- pristine NiAl (110) facet, surface Ni atom (bonded to 6 Al and 4 Ni, and to Cl of the adsorbate; 0.2 Å below the adsorbate-free surface's top heavy atom; one of 2 alike) beside reacted SOCl2 (split into OS (on Al and Ni) and 2 × Cl (on Al and Ni)), coverage = 1.08/nm2: PBEsol ΔSCF on r2SCAN+rVV10 geometries (remark: its lab check passed, but had no case like this; other products may be lower) Ni 2p3/2 core-level binding energy (CLBE, Fermi-level reference, aligned to one measured peak) 852.52 eV, Ni 2p3/2 BE shift from the substrate signal -0.35 eV
- clean NiSi(010) surface (indexed in Pnma with b as the shortest axis), surface Ni atom (bonded to 4 Si, and to Cl of the adsorbate; 0.1 Å above the adsorbate-free surface's top heavy atom) beside intact adsorbed BCl3, coverage = 0.89/nm2: PBEsol ΔSCF on r2SCAN+rVV10 geometries (remark: its lab check passed, but had no case like this; the thin slab distorts; the surface is metastable, as it has a lower form; its calibration, in a metal, may not carry over; at best metastable, as a reacted form is lower) Ni 2p3/2 core-level binding energy (CLBE, Fermi-level reference, aligned to one measured peak) 852.86 eV
- bare Ni(111) slab, surface Ni atom (bonded to 9 Ni; level with the surface's top heavy atom; one of 16 alike): PBEsol ΔSCF on r2SCAN+rVV10 geometries (remark: its calibration, in a metal, may not carry over; about the mean of a spin-split line) Ni 2p3/2 core-level binding energy (CLBE, Fermi-level reference, aligned to one measured peak) 851.74 eV